Calculated properties

Compound  Space group  Case  Functional  Remark  Result
FrCsAgInCl6  F-43m  -  N12-SX  -  calculated minimum direct band gap 2.203 eV
HfNbCu  P4/nmm  at the lattice parameters of HfMoCu  r²SCAN  -  mean density of states in a window of roughly ±0.2 eV centred on EF 0.726 states/eV per atom
Ca2Pt2CoNiP4  C222  -  PET-OMat-S (machine-learned potential)  -  bulk modulus B0 115 GPa
InAl6P7  Imm2  -  GGA-PBEsol  without LO-TO splitting  top zone-centre optical mode 460 1/cm